First-principles data

Within r²SCAN, TiIn2AlO6 in R3, rhombohedral is found to have a density of states within about 0.2 eV of the Fermi level of 0.435 states/eV per atom, a spin polarisation near the Fermi level of 94.39 % and a largest spin moment on one atom of 0.783 μB.